Relaxed structures from a DFT study of interstitial C near the interface of SiO2 on 4H-SiC(11-20)

They can include metastable forms and reference structures, such as a clean host or a free molecule. Learned potentials proposed many of the starting structures, and made any amorphous part.

A periodic cell (C81H4O57Si106, charge -1, net moment 1 μB), relaxed in r2SCAN:
248
Lattice="10.6618 0 0 0 10.0772 0 0.455 0.5969 26.1351" pbc="T T T"
Si 2.764 0.13 0.648
C 2.813 2.042 0.617
C 8.084 2.1 0.635
C 6.55 9.473 0.564
Si 8.235 0.21 0.743
Si 4.574 5.175 0.733
C 4.582 7.068 0.664
Si 6.399 7.58 0.657
Si 1.014 2.691 0.82
Si 6.33 2.708 0.831
C 0.961 4.55 0.816
C 6.335 4.573 0.838
C 1.025 9.546 0.761
Si 9.94 5.351 0.867
C 10.047 7.12 0.884
Si 1.058 7.665 0.858
Si 5.495 0.124 2.162
Si 3.688 2.654 2.21
Si 9.019 2.713 2.203
C 7.273 7.083 2.25
Si 9.074 7.727 2.237
C 3.707 9.604 2.194
Si 0.143 0.142 2.267
C 0.117 2.033 2.306
C 5.457 2.014 2.299
C 3.69 4.546 2.262
C 9.023 4.577 2.332
Si 1.92 5.198 2.293
Si 7.259 5.202 2.333
Si 3.726 7.703 2.253
C 9.034 9.631 2.286
C 1.988 7.075 2.36
C 6.37 9.595 3.748
Si 2.82 0.15 3.757
Si 8.142 0.169 3.789
C 2.798 2.045 3.767
C 8.133 2.06 3.774
Si 1.019 2.678 3.813
Si 6.357 2.663 3.813
C 1.027 4.562 3.832
C 6.352 4.553 3.841
Si 4.585 5.187 3.796
Si 9.914 5.212 3.834
C 4.618 7.086 3.792
C 9.915 7.106 3.849
Si 1.038 7.707 3.829
Si 6.388 7.709 3.775
C 1.045 9.599 3.803
Si 0.146 0.158 5.329
Si 5.475 0.151 5.297
C 5.466 2.043 5.344
Si 3.691 2.671 5.308
Si 9.023 2.681 5.318
C 3.694 4.561 5.338
Si 1.92 5.195 5.348
C 7.261 7.09 5.335
Si 3.707 7.709 5.316
Si 9.036 7.72 5.349
C 3.702 9.599 5.31
C 9.027 9.611 5.338
C 0.136 2.051 5.354
C 9.027 4.566 5.366
Si 7.253 5.195 5.352
C 1.932 7.088 5.366
Si 2.808 0.156 6.846
Si 8.138 0.161 6.859
C 2.802 2.05 6.853
C 8.131 2.054 6.865
Si 1.025 2.678 6.877
Si 6.356 2.675 6.871
C 1.033 4.565 6.891
C 6.361 4.563 6.887
Si 4.588 5.195 6.864
Si 9.919 5.2 6.88
C 4.594 7.089 6.86
C 9.925 7.094 6.893
Si 1.038 7.715 6.88
Si 6.369 7.715 6.855
C 1.032 9.605 6.874
C 6.362 9.603 6.851
C 5.464 2.052 8.412
C 10.795 2.056 8.423
Si 3.688 2.675 8.385
Si 9.02 2.681 8.395
C 3.699 4.564 8.407
C 9.03 4.568 8.414
Si 1.926 5.198 8.414
Si 7.256 5.198 8.407
C 1.931 7.093 8.418
C 7.261 7.093 8.399
Si 3.705 7.714 8.385
Si 9.036 7.72 8.407
C 3.695 9.602 8.391
C 9.024 9.608 8.403
Si 5.47 10.235 8.386
Si 10.801 10.239 8.402
C 2.794 2.049 9.917
C 8.125 2.056 9.932
Si 6.351 2.678 9.946
C 6.369 4.567 9.949
Si 4.594 5.195 9.934
Si 9.927 5.202 9.934
C 4.602 7.089 9.915
C 9.934 7.096 9.944
Si 1.043 7.721 9.943
Si 6.376 7.719 9.923
C 1.023 9.612 9.946
C 6.355 9.608 9.932
Si 2.8 10.234 9.923
Si 8.132 10.239 9.928
Si 1.022 2.682 9.956
C 1.039 4.569 9.96
Si 3.675 2.673 11.441
Si 3.714 7.706 11.438
C 5.447 2.058 11.492
C 10.78 2.074 11.518
Si 9.01 2.684 11.455
C 3.705 4.555 11.472
C 9.045 4.573 11.467
Si 1.941 5.204 11.488
Si 7.267 5.2 11.471
C 1.941 7.097 11.477
C 7.29 7.097 11.455
Si 9.061 7.729 11.472
C 3.687 9.596 11.465
C 9.017 9.614 11.467
Si 5.45 10.244 11.462
Si 10.792 10.251 11.479
C 2.743 2.03 12.924
C 4.657 7.03 12.913
C 8.081 2.038 12.971
Si 6.333 2.682 13.041
C 6.385 4.564 13.027
Si 4.604 5.154 13.01
Si 9.963 5.231 12.974
C 9.966 7.111 13.019
Si 1.084 7.739 13.024
Si 6.393 7.733 12.959
C 1.01 9.613 13.015
C 6.314 9.623 12.995
Si 2.775 10.228 12.993
Si 8.091 10.219 12.991
Si 1.027 2.722 13.059
C 1.092 4.62 13.064
Si 3.572 2.591 14.447
Si 8.973 2.733 14.39
Si 3.866 7.677 14.409
C 9.048 4.608 14.473
Si 7.298 5.294 14.496
C 7.271 7.153 14.504
Si 9.03 7.693 14.541
C 3.734 9.521 14.481
C 8.993 9.55 14.476
Si 10.699 10.216 14.5
C 5.361 2.035 14.575
C 10.712 2.031 14.557
C 3.732 4.495 14.595
Si 1.998 5.323 14.619
C 2.082 7.208 14.557
Si 5.461 10.218 14.584
H 8.509 9.933 15.382
H 2.869 2.085 15.642
O 4.769 7.261 15.746
O 3.076 9.496 15.808
O 6.21 9.461 15.841
O 8.399 2.33 15.881
O 5.465 2.688 15.894
O 0.966 5.047 15.851
O 6.456 4.992 15.863
Si 10.015 5.29 15.925
O 9.703 6.904 15.871
O 0.572 9.489 15.86
O 0.305 2.421 15.968
Si 5.001 4.285 15.986
Si 6.309 7.813 15.97
Si 1.797 8.435 15.966
Si 9.621 2.761 16.879
O 9.576 4.372 17.209
O 4.365 4.661 17.401
O 6.976 7.469 17.411
O 1.678 7.698 17.386
O 9.513 1.903 18.204
Si 1.58 8.095 18.947
Si 7.095 8.152 18.89
Si 4.528 4.572 18.994
O 5.704 8.941 19.044
O 8.408 9.104 18.959
O 0.387 9.149 19.181
O 3.037 8.632 19.324
O 6.08 4.557 19.413
O 3.895 3.212 19.503
O 4.184 0.745 19.748
O 3.746 5.811 19.661
Si 9.237 2.224 19.758
O 1.319 6.805 19.882
Si 4.391 9.249 19.908
O 7.709 2.614 20.031
Si 9.658 9.41 19.96
O 1.757 2.02 20.14
O 7.243 7.137 20.126
O 10.206 3.431 20.205
Si 3.36 1.967 20.338
O 9.58 0.85 20.506
Si 6.833 3.811 20.642
Si 2.47 5.974 20.661
Si 0.964 3.208 20.93
O 1.84 4.547 20.997
O 9.603 8.527 21.294
O 7.732 4.925 21.365
O 4.592 8.757 21.431
Si 7.166 6.419 21.574
O 5.798 3.266 21.729
O 3.627 1.961 21.938
O 3.017 6.714 21.988
O 5.633 6.433 22.101
O 0.722 2.721 22.41
Si 4.406 7.456 22.385
Si 5.018 2.257 22.709
O 8.072 7.078 22.724
Si 9.009 8.383 22.796
O 5.933 0.948 22.94
O 8.115 9.634 23.253
O 11.054 6.907 23.712
C 10.595 8.016 23.762
Si 7.202 0.707 23.923
O 4.421 7.92 23.921
O 8.076 2.059 23.981
Si 0.963 2.892 23.975
O 4.673 2.914 24.123
O 0.666 9.068 24.209
O 2.259 3.812 24.327
O 1.252 1.401 24.495
O 10.23 3.473 24.505
O 7.701 4.513 24.465
Si 8.694 3.242 24.914
Si 3.659 3.6 25.173
Si 0.543 10.281 25.31
Si 3.969 8.343 25.415
O 6.528 10.431 25.364
O 7.473 7.354 25.46
O 3.877 9.986 25.509
O 4.285 5.061 25.568
Si 7.82 5.745 25.551
O 9.623 10.51 25.58
O 2.487 7.765 25.74
H 6.047 2.84 25.794
O 9.404 5.55 25.775
H 1.881 5.525 26.038

A periodic cell (C81H4O57Si106, charge +1, net moment 1 μB), relaxed in HSE06:
248
Lattice="10.6618 0 0 0 10.0772 0 0.455 0.5969 26.1351" pbc="T T T"
C 2.824 2.033 0.595
C 8.096 2.13 0.583
C 6.513 9.498 0.554
Si 2.803 0.12 0.677
Si 4.563 5.184 0.74
C 4.528 7.073 0.656
Si 6.34 7.607 0.654
Si 8.184 0.228 0.766
Si 1.067 2.584 0.802
Si 6.322 2.73 0.798
C 0.909 4.441 0.758
C 6.324 4.595 0.837
Si 1.103 7.698 0.826
C 1.043 9.552 0.803
Si 9.899 5.251 0.88
C 10.093 7.056 1.005
Si 5.483 0.125 2.164
C 0.105 2.005 2.237
Si 3.695 2.651 2.215
Si 8.992 2.696 2.193
C 3.668 4.537 2.249
C 7.236 7.087 2.234
C 3.697 9.592 2.207
Si 0.126 0.121 2.313
C 5.456 2.016 2.267
C 8.995 4.557 2.329
Si 1.893 5.145 2.284
Si 7.228 5.202 2.338
C 1.944 7.036 2.32
Si 3.702 7.689 2.251
Si 8.998 7.749 2.299
C 9.011 9.633 2.292
C 2.784 2.035 3.747
C 6.349 9.592 3.74
Si 2.809 0.141 3.773
Si 8.116 0.165 3.811
C 8.118 2.051 3.752
Si 1.009 2.661 3.801
Si 6.339 2.659 3.807
C 1.004 4.543 3.813
C 6.33 4.549 3.831
Si 4.561 5.179 3.801
Si 9.892 5.189 3.842
C 4.585 7.076 3.779
C 9.896 7.088 3.827
Si 1.019 7.688 3.828
Si 6.354 7.708 3.784
C 1.033 9.579 3.81
Si 0.127 0.143 5.343
Si 5.455 0.146 5.304
C 0.118 2.037 5.321
C 5.45 2.038 5.326
Si 3.675 2.663 5.31
Si 9.004 2.671 5.318
C 3.674 4.551 5.326
Si 1.903 5.181 5.349
C 1.911 7.074 5.345
C 7.237 7.083 5.32
Si 3.686 7.701 5.322
C 3.684 9.591 5.306
C 9.007 9.601 5.332
C 9.005 4.556 5.353
Si 7.229 5.187 5.356
Si 9.008 7.712 5.354
C 2.784 2.042 6.838
C 8.114 2.046 6.849
C 4.574 7.081 6.847
C 6.343 9.597 6.841
Si 1.009 2.668 6.87
Si 6.338 2.668 6.87
C 1.012 4.556 6.874
C 6.341 4.557 6.876
Si 4.569 5.187 6.867
Si 9.9 5.191 6.882
C 9.905 7.085 6.872
Si 1.019 7.706 6.879
Si 6.347 7.709 6.858
C 1.015 9.595 6.867
Si 2.79 10.226 6.853
Si 8.117 10.231 6.867
C 5.448 2.047 8.398
C 10.778 2.049 8.404
Si 3.672 2.669 8.384
Si 9.003 2.675 8.396
C 3.681 4.558 8.395
C 9.012 4.562 8.401
Si 1.908 5.191 8.412
Si 7.238 5.193 8.408
C 1.912 7.086 8.401
C 7.242 7.088 8.386
Si 3.687 7.708 8.385
Si 9.016 7.714 8.405
C 3.677 9.597 8.382
C 9.007 9.602 8.393
Si 5.451 10.23 8.388
Si 10.782 10.233 8.406
C 2.777 2.045 9.904
C 8.109 2.052 9.924
Si 6.335 2.675 9.943
C 1.022 4.564 9.944
C 6.352 4.563 9.938
Si 4.577 5.191 9.932
Si 9.91 5.197 9.93
C 4.585 7.084 9.902
C 9.917 7.091 9.926
Si 1.025 7.717 9.938
Si 6.358 7.715 9.922
C 1.006 9.608 9.936
C 6.338 9.604 9.92
Si 2.783 10.23 9.924
Si 8.114 10.235 9.928
Si 1.005 2.677 9.953
Si 3.659 2.671 11.436
C 7.276 7.095 11.444
Si 3.699 7.704 11.432
C 5.433 2.057 11.479
C 10.764 2.071 11.507
Si 8.994 2.682 11.458
C 3.689 4.553 11.461
C 9.027 4.57 11.454
Si 1.925 5.201 11.479
Si 7.251 5.199 11.467
C 1.925 7.094 11.46
Si 9.045 7.727 11.463
C 3.671 9.593 11.454
C 9.001 9.612 11.454
Si 5.434 10.243 11.456
Si 10.775 10.249 11.477
C 2.726 2.029 12.91
C 4.646 7.029 12.898
C 8.071 2.04 12.977
Si 6.32 2.682 13.033
C 1.077 4.617 13.047
C 6.372 4.565 13.016
Si 4.592 5.153 13.004
Si 9.948 5.228 12.964
C 9.952 7.109 12.999
Si 1.071 7.739 13.011
Si 6.379 7.735 12.954
C 0.994 9.614 13.005
C 6.298 9.625 12.983
Si 2.759 10.227 12.987
Si 8.076 10.221 12.983
Si 1.009 2.719 13.057
Si 3.561 2.593 14.432
Si 8.966 2.733 14.411
Si 3.859 7.681 14.397
C 9.034 4.612 14.464
Si 7.284 5.302 14.489
C 2.075 7.207 14.53
C 7.258 7.162 14.501
Si 9.017 7.701 14.521
C 3.712 9.523 14.48
C 8.981 9.556 14.461
Si 10.688 10.216 14.502
C 5.349 2.042 14.56
C 10.708 2.036 14.575
C 3.719 4.496 14.584
Si 1.988 5.327 14.596
Si 5.439 10.223 14.571
H 8.489 9.933 15.365
H 2.866 2.083 15.63
O 4.76 7.272 15.733
O 0.956 5.062 15.822
O 9.696 6.923 15.844
O 3.054 9.486 15.784
O 6.196 9.475 15.824
O 8.426 2.347 15.923
O 5.468 2.692 15.854
O 6.436 5.007 15.85
Si 10.012 5.317 15.9
Si 1.782 8.418 15.949
O 0.555 9.469 15.852
O 0.311 2.443 15.959
Si 4.994 4.281 15.973
Si 6.293 7.832 15.973
Si 9.653 2.817 16.895
O 9.586 4.428 17.199
O 4.388 4.619 17.418
O 6.933 7.534 17.442
O 1.678 7.645 17.353
O 9.612 2.059 18.283
Si 1.737 7.899 18.939
Si 7.182 8.222 18.9
O 8.604 9.018 18.901
Si 4.588 4.332 18.978
O 5.858 9.131 19.144
O 3.323 8.089 19.226
O 4.238 2.803 19.288
O 0.641 9.053 19.277
O 6.12 4.537 19.436
O 3.659 10.475 19.648
Si 9.286 2.21 19.845
O 3.628 5.28 19.831
O 1.381 6.626 19.882
Si 4.412 9.091 19.855
Si 9.843 9.347 19.911
O 1.822 2.244 20.141
O 7.754 2.589 20.136
Si 3.379 1.838 20.219
O 7.292 7.228 20.172
O 9.691 0.784 20.446
O 10.184 3.34 20.564
Si 6.901 3.843 20.671
Si 2.454 5.813 20.783
Si 0.989 3.152 21.168
O 9.72 8.519 21.28
O 7.811 4.98 21.351
O 4.634 8.73 21.415
O 1.663 4.579 21.458
Si 7.292 6.482 21.602
O 3.769 1.887 21.786
O 5.872 3.369 21.81
O 3.128 6.645 21.996
O 5.784 6.503 22.2
Si 4.48 7.447 22.375
Si 5.056 2.283 22.649
O 0.937 2.419 22.634
O 8.274 7.095 22.753
Si 9.114 8.469 22.755
O 5.98 1.002 22.949
O 1.586 9.56 23.032
O 8.117 9.654 23.19
O 10.394 8.53 23.799
C 0.723 9.465 23.845
Si 7.245 0.723 23.898
O 4.429 7.93 23.915
O 8.161 2.062 23.968
Si 0.895 3.165 24.033
O 4.56 2.89 24.056
O 10.114 3.8 24.253
O 2.235 3.978 24.39
O 7.636 4.57 24.479
Si 8.662 3.323 24.835
Si 3.674 3.634 25.148
O 0.911 2.12 25.369
Si 3.951 8.355 25.374
O 6.566 10.479 25.356
Si 7.768 5.809 25.543
O 7.408 7.403 25.457
O 3.865 9.994 25.516
Si 0.519 10.525 25.459
O 4.304 5.07 25.566
O 2.413 7.824 25.637
O 9.375 5.72 25.741
O 9.589 10.422 25.651
H 6.031 2.882 25.752
H 1.85 5.478 26.02

A periodic cell (C81H4O57Si106), relaxed in HSE06:
248
Lattice="10.6618 0 0 0 10.0772 0 0.455 0.5969 26.1351" pbc="T T T"
Si 2.725 0.133 0.612
C 2.819 2.062 0.601
C 8.115 2.158 0.573
C 6.497 9.522 0.599
Si 4.588 5.192 0.745
C 4.583 7.086 0.672
Si 6.383 7.626 0.678
Si 8.171 0.268 0.774
Si 1.027 2.638 0.777
Si 6.344 2.747 0.801
C 0.944 4.541 0.798
Si 9.941 5.396 0.808
C 10.099 7.265 0.798
C 1 9.49 0.773
C 6.348 4.612 0.854
Si 1.222 7.65 0.987
Si 5.466 0.148 2.156
Si 3.704 2.657 2.196
Si 9.039 2.749 2.169
C 7.296 7.116 2.245
C 3.674 9.617 2.181
Si 0.148 0.153 2.28
C 0.136 2.046 2.273
C 5.472 2.037 2.273
C 3.698 4.547 2.257
C 9.052 4.641 2.297
Si 1.928 5.154 2.315
Si 7.271 5.234 2.338
Si 3.754 7.716 2.271
Si 9.072 7.783 2.275
C 9.027 9.671 2.292
C 2.03 7.025 2.444
C 8.144 2.098 3.742
C 6.362 9.622 3.736
Si 2.817 0.164 3.759
Si 8.134 0.204 3.797
C 2.805 2.057 3.752
Si 1.025 2.677 3.808
Si 6.361 2.685 3.798
C 1.029 4.559 3.84
C 6.363 4.575 3.832
Si 4.593 5.2 3.797
Si 9.927 5.222 3.834
C 4.638 7.101 3.794
C 9.935 7.121 3.823
Si 6.4 7.738 3.784
C 1.044 9.61 3.812
Si 1.054 7.722 3.871
Si 0.142 0.171 5.338
Si 5.472 0.17 5.295
C 0.135 2.061 5.339
C 5.471 2.062 5.327
Si 3.694 2.684 5.302
Si 9.026 2.699 5.31
C 3.7 4.575 5.329
C 7.269 7.108 5.327
Si 3.716 7.724 5.323
Si 9.037 7.739 5.344
C 3.701 9.613 5.302
C 9.021 9.63 5.329
C 9.03 4.585 5.351
Si 1.927 5.202 5.357
Si 7.255 5.212 5.353
C 1.94 7.097 5.381
Si 2.805 0.169 6.844
C 2.801 2.063 6.839
C 8.131 2.07 6.85
C 6.359 9.619 6.84
Si 8.133 0.177 6.859
Si 1.024 2.688 6.873
Si 6.356 2.689 6.864
C 1.031 4.576 6.885
C 6.362 4.578 6.877
Si 4.589 5.207 6.864
Si 9.921 5.213 6.877
C 4.598 7.102 6.853
C 9.927 7.109 6.875
Si 1.04 7.729 6.891
Si 6.37 7.731 6.854
C 1.029 9.618 6.871
C 5.462 2.065 8.398
C 10.791 2.067 8.412
Si 3.685 2.687 8.379
Si 9.017 2.693 8.393
C 3.696 4.575 8.396
C 9.027 4.581 8.402
Si 1.923 5.209 8.414
Si 7.253 5.211 8.404
C 1.929 7.104 8.414
C 7.259 7.106 8.388
Si 3.703 7.726 8.382
Si 9.032 7.732 8.4
C 3.69 9.615 8.381
C 9.019 9.621 8.393
Si 5.464 10.248 8.381
Si 10.795 10.252 8.402
C 2.788 2.059 9.903
C 8.12 2.067 9.927
Si 6.345 2.689 9.94
C 1.032 4.578 9.948
C 6.363 4.577 9.937
Si 4.589 5.206 9.929
Si 9.921 5.212 9.929
C 4.597 7.099 9.902
C 9.928 7.106 9.928
Si 1.036 7.732 9.939
Si 6.37 7.73 9.916
C 1.016 9.623 9.938
C 6.348 9.619 9.919
Si 2.792 10.245 9.918
Si 8.124 10.25 9.923
Si 1.015 2.691 9.954
Si 3.667 2.682 11.432
C 7.283 7.106 11.439
Si 3.705 7.715 11.424
C 5.442 2.068 11.478
C 10.77 2.082 11.51
Si 9.001 2.693 11.463
C 3.696 4.563 11.459
C 9.034 4.581 11.456
Si 1.931 5.212 11.478
Si 7.258 5.209 11.465
C 1.931 7.105 11.462
Si 9.051 7.738 11.46
C 3.678 9.604 11.453
C 9.006 9.624 11.455
Si 5.441 10.254 11.451
Si 10.78 10.261 11.474
C 2.729 2.036 12.906
C 4.649 7.036 12.888
Si 6.381 7.741 12.943
C 8.08 2.05 12.991
Si 6.326 2.688 13.033
C 1.078 4.624 13.046
C 6.376 4.571 13.014
Si 4.596 5.16 12.999
Si 9.949 5.235 12.966
C 9.952 7.116 13
Si 1.07 7.747 13.006
C 0.995 9.623 13.005
C 6.302 9.632 12.98
Si 2.761 10.235 12.982
Si 8.08 10.23 12.983
Si 1.013 2.726 13.057
Si 3.565 2.597 14.425
Si 8.974 2.736 14.434
Si 3.848 7.686 14.376
C 9.032 4.616 14.471
Si 7.279 5.302 14.489
C 2.07 7.21 14.52
C 7.256 7.161 14.486
Si 9.014 7.706 14.519
C 3.708 9.527 14.475
C 8.982 9.562 14.463
Si 10.691 10.223 14.503
C 5.351 2.043 14.558
C 10.719 2.044 14.584
C 3.72 4.499 14.578
Si 1.989 5.33 14.589
Si 5.438 10.223 14.566
H 8.49 9.937 15.367
H 2.872 2.087 15.624
O 4.739 7.262 15.708
O 6.421 5.008 15.847
O 0.956 5.071 15.815
O 9.69 6.93 15.843
O 3.052 9.48 15.783
O 6.188 9.46 15.816
O 5.466 2.692 15.854
Si 10.012 5.326 15.901
Si 6.271 7.814 15.94
Si 1.778 8.412 15.944
O 0.557 9.471 15.851
O 8.457 2.349 15.958
O 0.335 2.447 15.968
Si 4.98 4.279 15.977
Si 9.691 2.825 16.924
O 9.602 4.441 17.205
O 1.647 7.614 17.329
O 4.332 4.593 17.407
O 6.88 7.456 17.396
O 9.706 2.098 18.328
Si 1.63 7.827 18.925
Si 7.075 8.125 18.862
O 8.48 8.942 18.86
Si 4.481 4.332 18.984
O 5.753 9.021 19.099
O 3.175 8.126 19.266
O 0.5 8.943 19.253
O 3.906 2.896 19.353
O 6.038 4.367 19.381
O 3.742 10.505 19.607
O 3.661 5.424 19.813
O 1.296 6.516 19.822
Si 9.288 2.151 19.882
Si 4.336 9.057 19.859
Si 9.707 9.248 19.883
O 7.741 2.523 20.076
O 7.141 7.095 20.093
Si 3.281 1.771 20.289
O 1.684 1.96 20.311
O 9.594 0.678 20.417
Si 6.835 3.724 20.631
O 10.143 3.211 20.74
Si 2.392 5.757 20.754
O 9.529 8.39 21.223
Si 0.966 3.002 21.314
O 1.734 4.417 21.345
O 7.683 4.903 21.315
O 4.545 8.689 21.419
Si 7.074 6.374 21.534
O 3.735 1.763 21.838
O 5.816 3.222 21.755
O 2.944 6.663 21.979
O 5.552 6.359 22.086
Si 4.336 7.392 22.368
Si 5.027 2.19 22.687
O 7.939 7.074 22.7
Si 8.939 8.327 22.714
O 1.002 2.36 22.804
O 5.971 0.922 22.986
O 8.154 9.62 23.254
O 11.065 6.861 23.577
C 10.541 7.928 23.644
Si 7.253 0.695 23.939
O 4.363 7.875 23.91
O 8.111 2.063 23.976
O 4.565 2.872 24.065
O 10.061 3.816 24.109
Si 0.878 3.185 24.181
O 0.497 8.99 24.26
O 2.264 4.031 24.361
O 7.609 4.578 24.48
Si 8.671 3.336 24.802
Si 3.665 3.65 25.145
Si 3.975 8.342 25.399
O 6.553 10.464 25.388
O 7.466 7.418 25.482
O 3.851 9.979 25.489
O 0.798 2.444 25.625
O 4.351 5.07 25.566
Si 7.779 5.803 25.55
O 9.453 10.342 25.631
O 9.381 5.665 25.735
H 6.043 2.898 25.763
O 2.509 7.743 25.797
Si 10.751 9.407 25.785
H 1.927 5.53 26.061

A periodic cell (C81H4O57Si106, charge -1, net moment 1 μB), relaxed in HSE06:
248
Lattice="10.6618 0 0 0 10.0772 0 0.455 0.5969 26.1351" pbc="T T T"
C 2.816 2.032 0.635
C 6.549 9.468 0.573
Si 2.764 0.119 0.666
C 8.082 2.095 0.661
C 4.583 7.06 0.674
Si 6.4 7.571 0.674
Si 8.233 0.205 0.766
Si 1.019 2.683 0.84
C 0.963 4.541 0.836
Si 4.575 5.167 0.753
C 1.026 9.54 0.777
Si 6.329 2.705 0.85
C 6.334 4.567 0.864
Si 9.943 5.343 0.893
C 10.052 7.112 0.906
Si 1.061 7.659 0.876
Si 5.497 0.115 2.171
Si 3.688 2.646 2.224
Si 9.018 2.706 2.221
C 3.709 9.596 2.206
Si 0.143 0.136 2.282
C 0.115 2.025 2.32
C 5.455 2.006 2.313
C 3.69 4.538 2.278
Si 1.921 5.191 2.309
C 7.276 7.077 2.265
Si 3.729 7.696 2.263
Si 9.076 7.72 2.255
C 9.035 9.624 2.303
C 9.023 4.57 2.352
Si 7.262 5.197 2.353
C 1.993 7.068 2.374
Si 2.82 0.144 3.766
Si 8.141 0.164 3.802
C 2.795 2.039 3.776
C 8.131 2.054 3.785
Si 1.018 2.672 3.823
Si 6.356 2.657 3.823
C 1.027 4.556 3.844
Si 4.586 5.182 3.806
Si 9.916 5.208 3.848
C 4.621 7.08 3.8
Si 1.039 7.701 3.838
Si 6.389 7.704 3.786
C 1.046 9.593 3.813
C 6.37 9.59 3.756
C 6.352 4.547 3.854
C 9.917 7.101 3.862
Si 5.473 0.147 5.301
Si 0.144 0.155 5.334
Si 3.689 2.667 5.313
Si 9.021 2.677 5.326
C 3.694 4.557 5.344
C 7.263 7.086 5.342
Si 3.707 7.705 5.32
C 3.701 9.594 5.315
C 9.026 9.607 5.345
C 0.133 2.047 5.361
C 5.463 2.039 5.351
C 9.026 4.562 5.375
Si 1.921 5.192 5.355
Si 7.254 5.191 5.36
C 1.934 7.084 5.372
Si 9.036 7.717 5.358
Si 2.806 10.23 6.846
Si 8.135 0.159 6.861
C 2.798 2.047 6.855
C 8.128 2.051 6.867
Si 1.023 2.675 6.88
Si 6.354 2.672 6.873
C 1.032 4.563 6.895
C 6.359 4.56 6.891
Si 4.588 5.192 6.867
Si 9.92 5.198 6.884
C 4.595 7.086 6.861
C 9.927 7.091 6.896
Si 1.038 7.713 6.882
Si 6.368 7.712 6.857
C 1.031 9.602 6.876
C 6.361 9.601 6.852
C 5.46 2.05 8.41
C 10.791 2.054 8.422
Si 3.686 2.674 8.383
Si 9.018 2.68 8.394
C 3.698 4.562 8.405
C 9.029 4.567 8.414
Si 1.925 5.198 8.413
Si 7.255 5.197 8.407
C 1.932 7.092 8.417
C 7.261 7.092 8.397
Si 3.705 7.713 8.382
Si 9.035 7.719 8.406
C 3.693 9.601 8.388
C 9.023 9.607 8.401
Si 5.467 10.234 8.383
Si 10.798 10.238 8.399
C 2.789 2.049 9.911
C 8.12 2.056 9.926
Si 6.347 2.678 9.94
C 6.367 4.567 9.944
Si 4.593 5.196 9.929
Si 9.926 5.202 9.928
C 4.602 7.088 9.909
C 9.934 7.095 9.938
Si 1.042 7.721 9.937
Si 6.375 7.719 9.918
C 1.021 9.612 9.939
C 6.353 9.608 9.925
Si 2.797 10.234 9.916
Si 8.128 10.239 9.921
Si 1.018 2.682 9.952
C 1.037 4.569 9.955
Si 3.67 2.675 11.431
Si 9.005 2.686 11.445
C 7.291 7.098 11.446
Si 3.713 7.708 11.427
Si 5.446 10.246 11.449
C 5.442 2.06 11.481
C 10.775 2.075 11.509
C 3.703 4.557 11.463
C 9.042 4.574 11.458
Si 1.939 5.206 11.478
Si 7.265 5.202 11.463
C 1.94 7.098 11.467
Si 9.06 7.731 11.461
C 3.684 9.597 11.454
C 9.014 9.615 11.455
Si 10.788 10.253 11.467
C 2.736 2.032 12.909
C 4.658 7.032 12.898
Si 6.391 7.737 12.945
C 8.075 2.04 12.959
Si 1.02 2.724 13.047
Si 6.327 2.684 13.026
C 6.383 4.566 13.014
Si 4.603 5.156 12.998
Si 9.962 5.234 12.959
C 9.966 7.113 13.004
Si 1.084 7.742 13.009
C 1.007 9.616 12.999
C 6.31 9.626 12.979
Si 2.771 10.231 12.977
Si 8.086 10.221 12.975
C 1.09 4.622 13.051
Si 3.57 2.597 14.426
Si 8.973 2.739 14.373
Si 3.867 7.685 14.389
C 10.71 2.038 14.55
C 9.044 4.614 14.455
Si 7.294 5.301 14.48
C 2.083 7.214 14.537
C 7.268 7.16 14.49
Si 9.028 7.696 14.521
C 3.724 9.529 14.468
C 8.988 9.553 14.457
Si 10.693 10.221 14.479
C 5.358 2.044 14.557
C 3.729 4.499 14.579
Si 1.997 5.33 14.598
Si 5.452 10.225 14.56
H 8.504 9.936 15.362
H 2.876 2.093 15.627
O 4.767 7.276 15.725
O 6.448 5.002 15.843
O 0.964 5.061 15.828
O 9.698 6.909 15.847
O 0.567 9.492 15.834
O 3.068 9.505 15.774
O 6.205 9.473 15.814
O 8.405 2.342 15.867
O 0.3 2.435 15.938
O 5.471 2.691 15.855
Si 10.016 5.301 15.9
Si 1.794 8.444 15.941
Si 5.002 4.282 15.967
Si 6.303 7.83 15.951
Si 9.625 2.781 16.858
O 9.582 4.39 17.185
O 4.375 4.633 17.391
O 6.957 7.504 17.4
O 1.674 7.715 17.362
O 9.519 1.942 18.191
Si 1.601 8.086 18.928
Si 7.109 8.169 18.881
O 8.442 9.092 18.942
Si 4.529 4.55 18.983
O 5.739 8.983 19.081
O 0.422 9.149 19.192
O 3.079 8.576 19.291
O 6.076 4.539 19.414
O 3.896 3.195 19.497
O 3.746 5.785 19.647
O 4.126 0.728 19.718
Si 9.247 2.242 19.748
O 1.33 6.792 19.851
Si 4.391 9.248 19.903
Si 9.682 9.416 19.945
O 7.725 2.627 20.04
O 7.253 7.136 20.099
O 1.752 2.031 20.171
O 10.213 3.44 20.219
Si 3.353 1.962 20.341
O 9.594 0.859 20.471
Si 6.836 3.814 20.648
Si 2.477 5.971 20.644
Si 0.963 3.222 20.953
O 1.842 4.556 21.008
O 9.612 8.557 21.292
O 7.718 4.944 21.366
O 4.566 8.785 21.437
Si 7.164 6.442 21.556
O 5.813 3.264 21.74
O 3.654 1.947 21.931
O 3.021 6.724 21.964
O 5.634 6.475 22.084
O 0.722 2.746 22.435
Si 4.395 7.476 22.382
Si 5.029 2.259 22.719
O 8.07 7.107 22.699
Si 9.012 8.403 22.787
O 5.946 0.958 22.968
O 8.124 9.648 23.267
O 11.039 6.921 23.706
C 10.592 8.028 23.761
Si 7.213 0.712 23.947
O 4.398 7.919 23.923
O 8.083 2.061 24.016
Si 0.961 2.888 24.002
O 4.664 2.917 24.126
O 0.651 9.061 24.235
O 2.256 3.801 24.363
O 1.241 1.391 24.505
O 10.233 3.467 24.539
O 7.706 4.509 24.498
Si 8.699 3.242 24.948
Si 3.662 3.592 25.193
Si 0.538 10.275 25.33
Si 3.965 8.336 25.425
O 6.543 10.427 25.386
O 7.475 7.339 25.484
O 3.877 9.976 25.529
O 4.289 5.048 25.592
Si 7.824 5.736 25.583
O 9.623 10.509 25.607
H 6.047 2.843 25.808
O 9.405 5.536 25.805
O 2.487 7.761 25.759
H 1.881 5.518 26.058
